- Ni₂MnSc₂ (No. 12): BEEF-vdW density of states within about 0.4 eV of the Fermi level 0.930 states/eV per atom, largest spin moment on one atom 3.322 μB
- ordered Sn₀.₈Ge₀.₂Te (No. 166), (11-20) slab, 4.4 Å film: PBEsol mean distance to the nearest neighbour 2.886 Å, distance between the film's outermost nuclei 2.341 Å, shortest distance between two atoms 2.758 Å
- In₅CuSe₈ (No. 5), neutral Li interstitial defect, 28-atom cell: HSE06 calculated widest gap near the Fermi level 0.815 eV, calculated gap between filled and empty levels 0.000 eV [experiment: undoped In5CuSe8 (phase not stated): band gap = 1.32 eV (ordered vacancy compound)]
- SrZrPt2 (P4/mmm): rMS-RPBEl density of states within about 0.2 eV of the Fermi level 0.542 states/eV per atom, mean Fermi velocity 4.948 10⁵ m/s
- chalcopyrite silver gallium selenide, Sn substitutional on Ga, 1 in 8: r2SCAN substitution energy 1.55 eV
- Fe₂GeO₅ (No. 63), (001) slab, 14.2 Å film: SevenNet-l3i5 (machine-learned potential) surface energy 1.00 J/m2
- Al₄Ga₄Te₃Se₅ (No. 156), neutral Te vacancy (site 2 of 3), 48-atom cell, from the pure elements: HSE06+D3(BJ) (remark: doubtful: it includes the strain energy of another functional's geometry) formation energy 2.43 eV
- potassium chromium disulfide (No. 164), (10-10) slab, 6.2 Å film: PBEsol largest spin moment on one atom 2.715 μB
- HfLaGe₃ (No. 194), neutral He interstitial defect, 30-atom cell: PBEsol density of states within about 0.4 eV of the Fermi level 0.263 states/eV per atom
- PbCd5S3Te3 (Cm): GW (G0W0 from PBEsol) calculated widest gap near the Fermi level 1.527 eV, calculated gap between filled and empty levels 1.527 eV
- AlCr (No. 74), neutral Cr vacancy, 36-atom cell, Al-rich: PBEsol (remark: doubtful: the cells may be in different spin or electronic states, so their differences needn't come from the stated change) formation energy 1.28 eV
- Ca₃BSbO₃ (No. 194), Cl substitutional on O, 1 in 18: r2SCAN lattice constant a 5.182 Å, lattice constant c 12.78 Å, mean distance from the doped site to its nearest neighbour 1.858 Å, change in volume per atom 2.183 %
- wurtzite CdSe (P63mc), (10-10) surface, 3.7 Å film: vdW-DF2 calculated smallest direct gap 1.760 eV [experiment: bulk CdSe (P63mc): band gap = 1.7 eV (300 K)]
- Mg2CdZn2Te5 (I-4m2), (100) surface, 8.9 Å film: LDA calculated band gap 1.67 eV
- B₂PAs (No. 122), (110) slab, 8.2 Å film: r2SCAN surface energy 1.84 J/m2
- Ti₃CN₂ (No. 11), Si substitutional on C, 1 in 4: r2SCAN+D3(BJ)-ATM+SOC density of states within about 0.4 eV of the Fermi level 0.371 states/eV per atom
- AuNiBaP (No. 129), (101) slab, 7.3 Å film: GAM (remark: doubtful: it includes the strain energy of another functional's geometry) surface energy 0.44 J/m2
- Cu6MoO8 (Pm-3): HSE06 largest spin moment on one atom 1.413 μB
- ytterbium rhodium silicide (No. 139), neutral Si-on-Rh antisite, 25-atom cell, from the pure elements: PBEsol formation energy 2.34 eV
- magnesium hafnate (No. 148), neutral Hf interstitial, 40-atom cell, from the pure elements: PBEsol formation energy 6.00 eV
- MgZn3S3Te (Pm), Li substituting for Zn (site 3 of 3), 16.7% Li: HSE06 calculated gap between filled and empty levels 0.000 eV
- Sn₂Ir₃Ti₂ (No. 160), (11-20) slab, 4.4 Å film: r2SCAN work function 4.20 eV
- germanium difluoride (No. 19), Cu substitutional on Ge, 1 in 8: LDA+U net spin moment of the cell 1 μB, largest spin moment on one atom 0.728 μB
- Sn₃InAg (No. 12): v2-sregTM density of states within about 0.2 eV of the Fermi level 0.478 states/eV per atom
- ordered Sr₀.₅Ca₀.₅F (No. 166), (10-10) slab, 11.8 Å film: r2SCAN calculated band gap 0.00 eV
- Al₂Ni₂PtRu (No. 99), neutral Al-on-Ni antisite (13-fold site), 24-atom cell: HSE06 density of states within about 0.4 eV of the Fermi level 0.546 states/eV per atom
- SC16 GaAs (Pa-3), Cd substituting for Ga, 1 in 16: r2SCAN lattice constant a 6.981 Å, mean distance from the doped site to its 4 nearest neighbours 2.638 Å, change in volume per atom 0.829 %
- Cu₂Au (No. 141), (001) slab, 17.2 Å film: v2-sregTM work function 4.85 eV
- Ga₄ZnLiCo₆ (No. 139): r2SCAN+rVV10 formation energy -0.06 eV/atom
- Ge₆SSe₄Te (No. 1), As substitutional on Te, 1 in 4: PBEsol lattice constant a 3.906 Å, lattice constant b 6.806 Å, lattice constant c 10.63 Å, mean distance from the doped site to its 6 nearest neighbours 2.714 Å, change in volume per atom -1.990 %
- strontium zirconate (No. 26): PBEsol calculated band gap 3.23 eV
- Zn₂Hg₄Se₃Te₂S (No. 8): r2SCAN calculated band gap 0.00 eV